Calculated properties

Within HSE06 on r2SCAN geometries, a Zn atom (neighbours O at 1.88, 1.96 and 2.00 Å; nearest metal In at 3.02 Å; 2.09 Å from the defect) at an O vacancy (charge +1; the missing O was bonded to 1 In and 2 Zn; nearest metals Zn at 2.1 Å, Zn at 2.2 Å, In at 2.2 Å, Zn at 3.5 Å and In at 5.0 Å) in low-density a-InGaZnO4 (ρ = 5.24 g/cm³) (remark: not checked against measurements; a learned potential made the glass; the isotropic part lacks core polarization; this form is never the stable one in HSE06) is found to have an isotropic ⁶⁷Zn hyperfine coupling of 31.3 MHz, a principal ⁶⁷Zn hyperfine value (smallest in size) of 27.1 MHz, a principal ⁶⁷Zn hyperfine value (middle in size) of 30.8 MHz and a principal ⁶⁷Zn hyperfine value (largest in size) of 36.0 MHz.